Computed values

Crystal  Symmetry  System  Functional  Result
Rb2MoCl4Br2  I4/mmm  -  hybrid DFT (HSE06)  heat of formation -1.50 eV atom⁻¹
Sr2ZrTiO6 (strontium zirconium titanium oxide)  C2/m  +1.6% biaxial strain in the (001) plane, other dimensions held  AM05  computed lowest direct band-gap energy E_dir 2.588 eV
intermetallic TaRu2Pt  I-4m2  -  DFT (LDA)  computed Eg 0.00 eV
CaEr2S3 (calcium erbium sulfide)  P-3m1  -  DFT (PBEsol)  magnetization M 0.76 Bohr magnetons per atom